[HSE12s] Sn2V2S3Se5 [Cm], 2D form, 1 layer: calculated band gap = 0.00 eV
[HSE] WVNb2(1 1 0) [Fm-3m], 6.7 Å film: density of states within about 0.2 eV of the Fermi level = 0.955 states/eV per atom
[mBEEF] MoZr2Mg(1 1 0) [P4/mmm], 7.2 Å film (remark: doubtful: it includes the strain energy of another functional's geometry): surface energy = 1.65 J/m2
[HSE] MnGa2O4 [C2/m], (010) surface, 4.5 Å film (remark: not the ground state): electron affinity = 3.26 eV
[HSE] LuScO3 [P63/mmc], Y substituting for Sc, 1 in 6: substitution energy = 0.45 eV
[r²SCAN] TiCuAl [P-6m2], neutral Al-on-Cu antisite, 36-atom cell: mean outward shift of the defect site's first shell of neighbours = 0.089 Å, largest shift of a host atom = 0.089 Å
[r²SCAN] ordered AuIn0.5Al1.5 [P-4m2], neutral interstitial Au, 24-atom cell: largest shift of a host atom = 0.124 Å
[HSE] VTa4N5 [P-6m2]: density of states within about 0.4 eV of the Fermi level = 0.039 states/eV per atom
[r2SCAN+SOC] Zr4ScN5 [I4/m]: density of states within about 0.2 eV of the Fermi level = 0.274 states/eV per atom
[r²SCAN] Ag5MgSr(1 0 0) [I-4m2], 7.2 Å film: surface energy = 0.92 J/m2
[GGA-PBEsol] Zn4Cu3Au [P4/mmm], neutral Au-site vacancy, 32-atom cell: density of states within about 0.4 eV of the Fermi level = 0.263 states/eV per atom
[rVV10] Zn2MgO3 [Amm2], substitutional Fe impurity at the Zn site (site 3 of 4), 1 in 8: net spin moment of the cell = 4.088 μB, largest spin moment on one atom = 3.364 μB
[HSE] AsP3 [R3]: volume = 20.2 Å³/atom
[r²SCAN] Al2CuRh2FeTi2 [P-4m2], neutral Ti antisite on the Fe site, 32-atom cell, from the pure elements (remark: doubtful): formation energy = -0.10 eV
[GGA-PBEsol] Rb2ReI6 [Fm-3m], (111) surface, 13.0 Å film (remark: not the ground state): ionization energy = 5.28 eV
[GGA-PBEsol] ordered Mg2.5Zn0.5Cu2 [P4/mmm]: lowest optical phonon at the zone centre (negative if imaginary) = 69.91 cm⁻¹
[r²SCAN] CuTiZr, (110) surface slab, about 9 Å thick, with Li for the outermost Cu (remark: doubtful): work function = 3.18 eV
[HSE] rock-salt TiC [Fm-3m], Ru substituting for Ti, 1 in 16: substitution energy = 3.79 eV
[GGA-PBEsol] ordered MnP0.25As0.75 [Pm], substitutional Fe impurity at the Mn site (site 2 of 4), 1 in 16: substitution energy = 0.15 eV
[vdW-DF-cx] Hf3C2N(10-10) [P-3m1], 11.2 Å film: density of states within about 0.2 eV of the Fermi level = 0.366 states/eV per atom
[DFT-LDA] Sn4CoMn [I422]: density of states within about 0.2 eV of the Fermi level = 0.812 states/eV per atom, spin polarisation near the Fermi level = -49.28 %, largest spin moment on one atom = 1.894 μB
[PBEsol+D3] ordered Cs0.5Li0.5Br [Immm]: formation energy = -2.03 eV/atom
[optPBE-vdW] cobalt(0001) [P6/mmm], 8.8 Å film: density of states within about 0.2 eV of the Fermi level = 1.164 states/eV per atom, spin polarisation near the Fermi level = -74.14 %, largest spin moment on one atom = 1.726 μB
[HSE] Pb7S6Te [R-3m], substitutional Bi impurity at the Pb site (site 1 of 4), 4.76% Bi: calculated widest gap near the Fermi level = 0.871 eV, calculated gap between filled and empty levels = 0.000 eV
[BEEF-vdW] PdNi3Rh8Ti4 [I4/mmm] (remark: doubtful: it includes the strain energy of another functional's geometry): energy of mixing from TiRh2Ni and TiRh2Pd in the P4/mmm structure = 2.977 meV/atom
[r2SCAN+SOC] GaCuPt2Sr(1 0 0) [I-4m2], 4.2 Å film: density of states within about 0.2 eV of the Fermi level = 0.409 states/eV per atom
[GGA-PBEsol] plutonium(III) oxysulfide [P-3m1]: lattice constant a = 3.811 Å, lattice constant c = 6.540 Å; vs measured: a = 3.93, c = 6.77 Å (Ce2O2S type)
[r²SCAN] InAl2Cu3Y3 [Amm2]: mean distance from Al to its 12 nearest neighbours = 3.005 Å
[sX-LDA] PtSe [P42/m], (101) surface, 9.6 Å film: ionization energy = 6.10 eV
[PET-MAD-S 1.6 (machine-learned potential)] Ti4MoN4 [I4/m] (remark: without LO-TO splitting): highest zone-center phonon frequency = 624 cm-1
[r²SCAN] Sn3Ge11 [R3m], substitutional Si impurity at the Sn site (site 2 of 3), 1 in 9: density of states within about 0.4 eV of the Fermi level = 0.042 states/eV per atom
[MACE-MPA-0 (machine-learned potential)] FeNbScSi2 [C2/m]: volume = 15.1 Å³/atom